First-principles data

DFT-r2SCAN run on B11 TiCu (remark: doubtful) finished: average vF = 3.899 10⁵ m/s
DFT-r2SCAN run on L12 SiNi3, in the unit cell of PtNi3 finished: average vF = 1.678 10⁵ m/s, highest spin magnetic moment among all atomic sites = 0.068 μ_B
DFT-PBEsol run on CuW3 in Fm-3m (remark: doubtful) finished: average vF = 2.589 10⁵ m/s
PW91 run on ordered W0.25Mo0.75 in P4/mmm (remark: doubtful) finished: average vF = 6.039 10⁵ m/s